Calculations on a sheet of MgSnGe2O6 (R3) (2 layers) with HISS yield a theoretical min. direct gap of 4.860 eV.

With HSEsol+SOC, we obtain for the (11-20) surface of rhombohedral Ba2AuP (R-3m) (18.5 Å thick) a theoretical min. direct gap of 0.890 eV.

Calculations on the (001) surface of CuSbS2 (C2/c) (5.3 Å film) with LDA yield a theoretical min. direct gap of 0.261 eV. In the lab, bulk CuSbS2 (phase not stated) shows a smallest direct gap of 1.69 eV (4 K, optical absorption).

Calculations on the (001) surface of orthorhombic BaMgO2 (Pnma) (6.0 Å thick) with HSE yield a theoretical min. direct gap of 4.155 eV.

With HSE, we obtain for the (100) surface of Cu2SiTe3 (Imm2) (4.2 Å film) a theoretical min. direct gap of 1.511 eV.

Calculations on AgAt (F-43m) with WC yield a theoretical min. direct gap of 0.365 eV.

Calculations on the (010) surface of monoclinic Cs2In2As2O (C2/m) (4.3 Å thick) with HSE yield a theoretical min. direct gap of 1.393 eV.

With HSE, we obtain for the (010) surface of monoclinic Fr2Na3I5 (C2/m) (4.9 Å thick) a theoretical min. direct gap of 4.495 eV.

Calculations on fluorite-type radium fluoride with HSE yield a theoretical min. direct gap of 8.064 eV.

With GW (G0W0@r2SCAN), we obtain for the (010) surface of monoclinic ruthenium tetraphosphide (7.0 Å thick) (remark: doubtful) a theoretical min. direct gap of 0.720 eV. As measured, bulk RuP4 (r, CdP4 type, P21/c) has a band gap of 0.38 eV (powder, 300 to 500 K, thermal gap, twice the resistivity activation energy, resistivity vs temperature).

With OFR2, we obtain for monoclinic FrAsH (C2/m) a theoretical min. direct gap of 0.743 eV.

With HSE, we obtain for the (100) surface of orthorhombic Hg2ZnO3 (Cmc21) (10.5 Å thick) a theoretical min. direct gap of 1.453 eV.